First-principles data

According to EAM (force field), a (11-20)-oriented Co3PtCu3 surface (R3m, No. 160) (3.8 Å thick film) has a surface energy γ of 2.21 J/m².

At the DFT (PBEsol) level, a (001)-oriented TaNb2O6 surface (P4_2/mnm, No. 136) (13.1 Å thick film) shows a surface energy γ of 1.34 J/m².

According to PET-MAD-S 1.6 (machine-learned potential), a (100)-oriented YIrSi3 surface (I4mm, No. 107) (6.2 Å thick film) has a surface energy γ of 1.39 J/m².

According to DFT (PBEsol), a (101)-oriented CrFe5Al4 surface (P4/mmm, No. 123) (11.0 Å thick film) (remark: doubtful) has a surface energy γ of 2.80 J/m².

According to MACE-MPA-0 (machine-learned potential), the (11-20) surface of In2Al2BAs5 (R3m) (6.0 Å film) has a surface energy γ of 0.29 J/m².

According to optB88-vdW, the (010) surface of Zr2IrZn (P21/m) (6.5 Å film) (remark: doubtful: it includes the strain energy of another functional's geometry) has a surface energy γ of 2.11 J/m².

According to HSE06 hybrid DFT, the (010) surface of CrRh2 (Cmcm) (13.7 Å film) (remark: doubtful: it includes the strain energy of another functional's geometry) has a surface energy γ of 3.07 J/m².

According to r2SCAN meta-GGA, a (001)-oriented NaFeGe2O6 pyroxene surface (10.5 Å thick film) (remark: not the ground state) has a surface energy γ of 1.25 J/m².

At the HSE06 hybrid DFT level, the (100) surface of BeAg2SnS4 (I-42m) (5.2 Å film) shows a surface energy γ of 0.62 J/m².

At the WC level, a (100)-oriented Al6P5Sb surface (C2, No. 5) (17.7 Å thick film) (remark: doubtful: it includes the strain energy of another functional's geometry) shows a surface energy γ of 1.00 J/m².

At the HSE06 hybrid DFT level, a (11-20)-oriented AgInSeTe surface (R3m, No. 160) (6.7 Å thick film) (remark: doubtful: it includes the strain energy of another functional's geometry) shows a surface energy γ of 0.16 J/m².

At the PBEsol+D3(BJ)+U level, the (311) facet of ceria (CeO2) (Fm-3m, No. 225) (9.8 Å thick film) (remark: doubtful: it includes the strain energy of another functional's geometry) shows a surface energy γ of 2.22 J/m². In the lab, CeO2 (Fm-3m) shows a mean surface energy of 0.86 J/m² (surface enthalpy, hydrated surface, averaged over facets, calorimetry on nanoparticles).

At the BEEF-vdW level, a (11-20)-oriented BaIr2PdGa4 surface (R-3m, No. 166) (6.4 Å thick film) (remark: doubtful: it includes the strain energy of another functional's geometry) shows a surface energy γ of 0.96 J/m².

At the r2SCAN meta-GGA level, a (10-10)-oriented Ta4W5 surface (P-3m1, No. 164) (11.7 Å thick film) shows a surface energy γ of 3.52 J/m².

At the PET-OMat-S (machine-learned potential) level, a (010)-oriented SrPt2InSb surface (P2_1/m, No. 11) (6.8 Å thick film) shows a surface energy γ of 0.69 J/m².

According to HSE06 hybrid DFT, a (001)-oriented CoNi2 surface (Immm, No. 71) (7.3 Å thick film) (remark: doubtful: it includes the strain energy of another functional's geometry) has a surface energy γ of 2.03 J/m².